Calculated properties

Q: What does HSE06@PBE give for a thin (111)-oriented layer of Mg2Si (magnesium silicide) (about 15 Å thick)?
A: The computed energy gap is 0.89 eV.

Task: estimate the PBE+D3(BJ) result for a 2D sheet of Mo2Se3Te [#26] (1 layer).
Answer: ΔHf -0.45 eV/atom

Task: estimate the LDA result for ScAl2InO6 [#8].
Answer: average volume per atom 10.8 Å³ per atom

Q: What does PET-OMat-S+D3(BJ) (machine-learned potential) give for the LiSiNO(1 0 0) surface [#29] (7.8 Å film)?
A: The specific surface energy is 1.95 J m-2.

Task: estimate the PBEsol result for the point defect Sn(Al) in GaAlAs2 [#156] (under -0.8% of biaxial strain in the (0001) plane, 1 in 9).
Answer: energy of substitution 1.65 eV

Task: estimate the optB88-vdW result for the ZrSnS4(1 1 0) surface [#74] (10.3 Å film).
Answer: E_vac − E_CBM 5.31 eV

Q: What does PBE give for the NaCl-type lanthanum antimonide(0 0 1) surface (9.8 Å film)?
A: The average nearest-neighbour interatomic distance is 3.226 Å, the film thickness (nucleus to nucleus) is 6.604 Å and the min. internuclear distance is 3.176 Å.

Q: What does LDA give for rutile vanadium dioxide?
A: The density of states N(E) averaged over approximately EF ± 0.2 eV is 0.666 states/eV per atom, the near-EF spin polarization is 46.54 % and the largest on-site spin moment is 0.845 Bohr magnetons.

Q: What does r²SCAN give for Ti2GeSi3 [#13]?
A: The density of states N(E) averaged over approximately EF ± 0.4 eV is 0.335 states/eV per atom.

Task: estimate the PBEsol+D3 result for a (110) film of BeAlB (about 9 Å thick, with Tl for the outermost Al).
Answer: E_vac − EF 4.54 eV

Task: estimate the revPBE+D3(BJ) result for a neutral Sb vacancy (site 3 of 3) in BiSb3Se2Te4 [Cm] (30-atom cell, from the pure elements) (remark: doubtful: it includes the strain energy of another functional's geometry).
Answer: E_form 2.42 eV

Q: What does PBEsol give for the BiSbSe3(0 1 0) surface [#9] (11.2 Å film)?
A: The average nearest-neighbour interatomic distance is 2.679 Å, the film thickness (nucleus to nucleus) is 9.656 Å and the min. internuclear distance is 2.580 Å.